[r²SCAN] CeRuSi in P4/nmm (remark: metallic, and in good metals electrons carry most of the heat): bulk-to-shear modulus ratio = 1.63, speed of sound (longitudinal) = 4.47 km s⁻¹, speed of sound (transverse waves) = 2.60 km s⁻¹, Debye sound velocity v_D = 2.88 km s⁻¹, Debye temperature = 314 K, κ_L,min = 0.72 W/(m K)